DFT results

formula	space group	case	method	calculated bandgap energy [eV]
AuKF6	R-3, No. 148	using the RbAuF6 cell parameters	r²SCAN	2.81